First-principles data

BaOs$_{2}$B$_{2}$ [I4/mmm, #139] | r2SCAN | atomic volume: 18 A^3/atom
Na$_{2}$Th$_{8}$(CN$_{2}$)$_{5}$N$_{8}$ [R$\bar{3}$m, #166] | r2SCAN | enthalpy of formation: -1.3 eV/atom